Calculated properties

We ran HSE on C on N's site in Si2N2O [Cmc21] (charge 0, spin 1/2, about C1 symmetry, nucleus: Si with 1 O at 1.62 Å, 2 N at 1.72 to 1.73 Å and 1 C at 1.81 Å, 1.81 Å from the atom with the most spin) (remark: the isotropic part lacks core polarization) and found that its ²⁹Si principal hyperfine coupling constant (smallest in magnitude) is 31.7 MHz, its ²⁹Si principal hyperfine coupling constant (intermediate in magnitude) is 34.7 MHz and its ²⁹Si HF tensor principal value A_ii (largest in magnitude) is 36.2 MHz. We ran HSE on Au on Si's site next to interstitial H in diamond cubic Si [Fd-3m] (charge +1, spin 1/2, about C1 symmetry, nucleus: Si with 4 Si at 2.36 to 2.37 Å, 3.8 Å from the atom with the most spin) (remark: the isotropic part lacks core polarization) and found that its ²⁹Si principal hyperfine coupling constant (smallest in magnitude) is -10.9 MHz, its ²⁹Si principal hyperfine coupling constant (intermediate in magnitude) is -11.4 MHz and its ²⁹Si HF tensor principal value A_ii (largest in magnitude) is -23.4 MHz. When the carbon–oxygen complex (C_Si–O_N) in beta-Si3N4 (charge 0, spin 1/2, on the N site with 3 Si at a mean 1.73 Å, about Cs symmetry, nucleus: Si with 4 N at 1.72 to 1.76 Å, 2.72 Å from the atom with the most spin, mean of 2 alike) is calculated with HSE (remark: the isotropic part lacks core polarization), the ²⁹Si principal hyperfine coupling constant (smallest in magnitude) is -31.3 MHz, the ²⁹Si principal hyperfine coupling constant (intermediate in magnitude) is -31.7 MHz and the ²⁹Si HF tensor principal value A_ii (largest in magnitude) is -37.4 MHz. When a vacancy on the germanium sublattice (V_Ge) in zinc-blende Si0.5Ge0.5 [F-43m, no. 216] (an ordered alloy, charge -2, spin 1, about D2d symmetry, nucleus: Si with 4 Ge at 2.40 to 2.41 Å, 4.19 Å from the atom with the most spin, mean of 8 alike) is calculated with HSE (remark: a lower, rearranged state exists; the state is in doubt; the isotropic part lacks core polarization), the ²⁹Si principal hyperfine coupling constant (smallest in magnitude) is -4.81 MHz, the ²⁹Si principal hyperfine coupling constant (intermediate in magnitude) is -4.88 MHz and the ²⁹Si HF tensor principal value A_ii (largest in magnitude) is -8.38 MHz. When the fluorine–fluorine complex (F_C–F_i) in 4H-SiC (4H polytype, charge +1, spin 1/2, on the quasi-cubic site of C, about C1 symmetry, nucleus: Si with 1 F at 1.76 Å and 3 C at 1.83 to 1.85 Å, 3.64 Å from the atom with the most spin) is calculated with HSE (remark: probably depends on the cell's size; the isotropic part lacks core polarization), the ²⁹Si principal hyperfine coupling constant (smallest in magnitude) is -12.3 MHz, the ²⁹Si principal hyperfine coupling constant (intermediate in magnitude) is -12.7 MHz and the ²⁹Si HF tensor principal value A_ii (largest in magnitude) is -49.7 MHz. We ran HSE on Cr on Si's site in alpha-quartz SiO2 [P3221] (charge +1, spin 1/2, about C2 symmetry, nucleus: Si with 4 O at 1.59 to 1.67 Å, 3.17 Å from the atom with the most spin, mean of 2 alike) (remark: the isotropic part lacks core polarization) and found that its ²⁹Si principal hyperfine coupling constant (smallest in magnitude) is -3.07 MHz, its ²⁹Si principal hyperfine coupling constant (intermediate in magnitude) is -3.49 MHz and its ²⁹Si HF tensor principal value A_ii (largest in magnitude) is -5.58 MHz. When a vacancy of O next to a vacancy of O in HfSiO4 [I41/amd] (charge -3, spin 1/2, about C1 symmetry, nucleus: Si with 4 O at 1.59 to 1.64 Å, 3.21 Å from the atom with the most spin) is calculated with HSE (remark: the isotropic part lacks core polarization), the ²⁹Si principal hyperfine coupling constant (smallest in magnitude) is -19.6 MHz, the ²⁹Si principal hyperfine coupling constant (intermediate in magnitude) is -19.9 MHz and the ²⁹Si HF tensor principal value A_ii (largest in magnitude) is -23.6 MHz.